Calculated properties

Within r²SCAN, interstitial H near the interface of amorphous Al2O3 on bixbyite In2O3(001) (7.3 Å into the bixbyite In2O3 from interface 1, bonded to 1 O at charge +1, bonded to 2 In at charge -1) (remark: one site in one model; one charge is only metastable; its depth differs with its charge; the same calculation in HSE06 missed its lab check) is found to have a thermodynamic charge transition level ε(+1/0) above the valence-band maximum of bixbyite In$_2$O$_3$ of 4.43 eV and a thermodynamic charge transition level ε(+1/-1) above the valence-band maximum of bixbyite In$_2$O$_3$ of 3.02 eV.
a free-standing (111) film of 5 cation layers cut from polar orthorhombic (Pca21) ZrO2 (polar axis c, with 1 HF taken up on each face per 46 Å² cell) was studied in r2SCAN+rVV10 (remark: not checked against measurements; it may have no barrier to the lower form; only metastable), where its ⟨q$_{Bader}$⟩ of cations in cation layer 1 (numbered from the surface that P points to) equals 2.67 e, its ⟨q$_{Bader}$⟩ of cations in cation layer 2 (numbered from the surface that P points to) equals 2.68 e, its ⟨q$_{Bader}$⟩ of cations in cation layer 3 (numbered from the surface that P points to) equals 2.68 e, its ⟨q$_{Bader}$⟩ of cations in cation layer 4 (numbered from the surface that P points to) equals 2.68 e and its ⟨q$_{Bader}$⟩ of cations in cation layer 5 (numbered from the surface that P points to) equals 2.68 e.
A surface O atom (bonded to Ga, and to C of the adsorbate; level with the adsorbate-free surface's top heavy atom) beside intact adsorbed hexafluoroacetylacetone (enol) on bare amorphous InGaZnO4 (coverage 0.86 per nm²) was studied in r2SCAN on r2SCAN+rVV10 geometries (remark: one small patch, and a learned potential made the glass; at best metastable, as a reacted form is lower; a bond of the surface opens), where its ground-state Bader charge of O equals -1.20 e and its Bader charge of O with the core hole (hole charge included) equals -0.70 e.
Within transition-state theory on optB88-vdW//r2SCAN+rVV10, the reaction O-[C2H6ClSi]* + MoCl5 → O-MoCl4* + [C2H6ClSi]Cl at a full inhibitor layer of dichlorodimethylsilane (bound by SiMe2Cl2 + H* → SiC2H6Cl* + HCl; 2.8 per nm²), less one molecule per cell, on amorphous SiO2 with 4.1 OH per nm² (1.45 nm² cell, gas at 10 Pa) (remark: not checked against measurements; from a constrained structure, not a true saddle; one patch of a glass that a learned potential made; the slab has a lower form; the true top may be higher; with estimated vibrations) is found to have a log10 of net reaction events per site per second at 250 °C, disregarding competing reactions of -5.5, a log10 of net reaction events per site per second at 400 °C, disregarding competing reactions of -4.6 and a log10 of net reaction events per site per second at 550 °C, disregarding competing reactions of -3.9.
The reaction [C5H7O2]* + HfCp2Me2 → Me* + [C5H7O2]Hf(C5H5)2Me* (HfCp2Me2 = bis(cyclopentadienyl)dimethylhafnium) at a full inhibitor layer of acetylacetone (enol) (bound by Hacac + OH* → C5H7O2* + H2O; 3.3 per nm²), less one molecule per cell, on amorphous HfO2 with 6.7 OH per nm² (1.19 nm² cell, gas at 10 Pa) was studied in transition-state theory on optB88-vdW//r2SCAN+rVV10 (remark: not checked against measurements; a product has no bond to the surface, and might desorb; an unconfirmed saddle; one patch of a glass that a learned potential made; with estimated vibrations), where its log10(k$_{rev}$/s⁻¹) at 250 °C equals 5.0.
H$_2$O* → OH* + H* on Ru(0001) precovered with 11.8 O/nm² (simulation cell of 1.02 nm² in the surface plane) was studied in harmonic transition-state theory on rev-vdW-DF2 (remark: this method missed its lab check on clean surfaces' barriers; the layer rearranges into a higher form than its reference, and a lower one may exist), where its log10(k$_f$/s⁻¹) at 200 °C equals 1.2, its log10(k$_f$/s⁻¹) at 300 °C equals 3.2 and its log10(k$_f$/s⁻¹) at 400 °C equals 4.7.
Within r2SCAN+rVV10, an O atom (in MoO2; bonded to Mo, and to 3 Mo of the surface) of the adsorbed product of the step MoO2Cl* → MoO2* + Cl* (earlier: MoO2Cl2 dissociates at its bond to Cl) on bare (110)-oriented molybdenum surface (surface coverage 0.89 nm⁻²) (remark: the product may have lower forms) is found to have an O–Mo bond length of 2.03 Å, a minimum O–Mo bond distance to the substrate of 2.08 Å, a d$_{max}$(O–Mo) to the surface of 2.25 Å and a height relative to the topmost heavy atom of the surface before adsorption of 1.4 Å.
CO adsorbed on Si(111), with one H on each top Si atom (coverage 0.87 per nm², intact) was studied in r2SCAN+rVV10 (remark: not checked against measurements), where its E$_{ad}$ (negative values indicate attraction to the surface) equals -0.07 eV.